Simulation summary

Calculations on InAl2N3 (Cm) with GLLB-SC yield an electron effective mass of 0.24 electron masses.